First-principles data

Q: What does r2SCAN+rVV10 give for the reaction O-HfCl3* + AcOH → O-HfCl2(OAc)* + HCl (co-reactant's ligand exchange; following O-H* + HfCl4 → O-HfCl3* + HCl; the grafted Hf is bonded to one O and one OH of the surface) on OH-terminated α-cristobalite SiO2(101), 4.9 single SiOH/nm² (surface cell area 1.63 nm²)?
A: The change in zero-point energy on adsorption, before reaction is 0.04 eV and the zero-point correction to ΔE_rxn, from the separated reactants to the separated products is -0.13 eV.

Task: estimate the binary-encounter-Bethe (BEB) theory on G0W0 levels//ωB97X-D3(BJ) result for gaseous MoO(acac) (name: (acetylacetonato)oxomolybdenum) (remark: not checked against measurements; a ground state's spin is unsure).
Answer: electron-impact ionisation rate coefficient for Maxwellian electrons at kT = 2 eV 1.6e-15 m³/s, electron-impact ionisation rate coefficient for Maxwellian electrons at kT = 3 eV 8e-15 m³/s, electron-impact ionisation rate coefficient for Maxwellian electrons at kT = 5 eV 3.9e-14 m³/s and electron-impact ionisation rate coefficient for Maxwellian electrons at kT = 10 eV 1.7e-13 m³/s

Q: What does LAK ΔSCF on r2SCAN geometries give for an In atom (neighbours O at 2.10, 2.18, 2.21, 2.25 and 2.43 Å; H at 1.83 Å; nearest metal Zn at 3.14 Å; 1.83 Å from the defect) at an O vacancy holding two H (charge 0; as two H on metals; the missing O was bonded to 2 Ga and 1 Zn; nearest metals Ga at 1.6 Å, Ga at 2.1 Å, Zn at 2.1 Å, Ga at 3.2 Å and In at 3.5 Å) in amorphous In-Ga-Zn oxide (In:Ga:Zn = 10:1:1) (remark: not checked against measurements; a learned potential made the glass; includes a lasting rearrangement of the glass)?
A: The In 3d chemical shift in binding energy, referenced to the average of all In sites in the defect-free film is -0.26 eV.

Q: What does RPBE on rescaled r2SCAN geometries give for an isolated 0.69 nm thick (111) slab of Al (aluminium) [Fm-3m] (3-atomic-layer film with current flowing along [1-21] at 300 K) (remark: not checked against measurements)?
A: The width-normalized ballistic conductance at ΔE_F = -0.1 eV is 11.6 G₀/nm.

Q: What does PBEsol give for the band of the Si-Si stretch of SiH bonded to two Cl and Si (mixed with the motion of the slab's own bonds; symmetric Si-Cl stretch of Cl bonded to Si; one mode per cell) at the reacting site after the step SiHCl3(g) → SiHCl2* + Cl* (at the two atoms of one dimer (bare Si and bare Si)) on otherwise Cl-terminated Si(001)-2×1 (2.4 nm² supercell) (remark: the product may have lower forms; less sure, as it couples to atoms that were held)?
A: The harmonic vibrational wavenumber ν̃ is 418 1/cm.

Task: estimate the HISS result for a near-interface V_O–H defect in the m-HfO2(001)/a-SiO2 stack (defect depth 0.5 Å from interface 2, host m-HfO2) (remark: one site in one model; shallow levels aren't counted; the passivant doesn't stay bonded at the defect; includes a wider rearrangement of the stack; its depth differs with its charge).
Answer: preferred charge state with E_F at the top of the valence band of monoclinic HfO2 3 e and most stable charge state with the Fermi level at the conduction-band minimum of monoclinic HfO2 -1 e

Task: estimate the r2SCAN+rVV10//rev-vdW-DF2 result for Al(N(CH3)2)I2 adsorbed on Al/Cu-terminated η2-CuAl(001) (axes b < c < a) (remark: the same calculation in rev-vdW-DF2 missed its lab check on binding energies).
Answer: Gibbs free energy change on adsorption (harmonic) at 200 °C and 10 Pa -1.48 eV, Gibbs free energy change on adsorption (harmonic) at 300 °C and 10 Pa -1.18 eV and Gibbs free energy change on adsorption (harmonic) at 400 °C and 10 Pa -0.88 eV

Task: estimate the PBEsol on HSE06 geometries result for Pd substituting for Al in AlN (aluminium nitride) (charge +2, spin 1/2, about Cs symmetry, nucleus: Al with 4 N at 1.86 to 1.95 Å, 3.21 Å from the atom with the most spin, mean of 2 alike) (remark: the isotropic part lacks core polarization).
Answer: a_iso(²⁷Al) 10.0 MHz and axial part b of the aluminum-27 hyperfine interaction (A∥ = A_iso + 2b) 1.38 MHz

Q: What does harmonic transition-state theory on r2SCAN+rVV10//rev-vdW-DF2 give for the reaction MoH2(EtCp)2* → MoH(EtCp)2* + H* on Mo(110) precovered with 1.7 (EtCp) per nm² (1.75 nm² cell) (remark: the same calculation in rev-vdW-DF2 missed its lab check on clean surfaces' barriers; an adsorbate's ring lies on the surface, and has nearly left its metal; may be too fast, as any rise to the separated fragments isn't counted)?
A: The log10 of the forward rate constant in s⁻¹ at 200 °C is 11.2, the log10 of the forward rate constant in s⁻¹ at 300 °C is 11.5 and the log10 of the forward rate constant in s⁻¹ at 400 °C is 11.8.

Task: estimate the r2SCAN+rVV10 result for a complex of one oxygen vacancy and 2 hydrogen atoms near the interface of amorphous HfO2 on single-layer WS2 (1.1 Å into the a-HfO2 from interface 1) (remark: one site in one model; the defect moves or rebonds away from this site; a lower structure may be missing; not checked against measurements).
Answer: binding energy of 2 H relative to free atoms (positive = bound), in charge state +2 before and after 4.60 eV and binding energy (positive if bound) relative to 2 free H atoms (Fermi level at the CBM of monolayer WS2) 4.60 eV

Task: estimate the HISS result for a complex of one sulfur vacancy and 2 fluorine atoms near the interface of amorphous HfO2 on single-layer MoS2 (defect depth 1.5 Å from interface 1, host monolayer MoS2) (remark: one site in one model; one charge is only metastable; the same calculation in HSE06 missed its lab check).
Answer: defect level (-1/-2) above the valence band edge of monolayer MoS2 2.23 eV and defect level (-2/-3) above the valence band edge of monolayer MoS2 2.41 eV

Task: estimate the r2SCAN result for an In atom (with a share of the trapped electrons; neighbours O at 2.13, 2.17, 2.24 and 2.40 Å; nearest metal Ga at 2.99 Å; 4.08 Å from the defect) at interstitial H (charge -1; as a hydroxyl; nearest metals In at 2.4 Å, In at 2.5 Å, In at 2.5 Å, In at 2.9 Å and Ga at 3.2 Å) in a-InGaO (In:Ga = 2:1) (remark: such values missed their lab check, which had only other elements; a learned potential made the glass; it may ionize in a larger cell; metals trap two of the electrons, and in HSE06 such forms are almost never as stable as charge +1; includes a lasting rearrangement of the glass).
Answer: nuclear quadrupole interaction constant C_Q(¹¹⁵In) -238 MHz and asymmetry parameter η of the electric field gradient tensor 0.75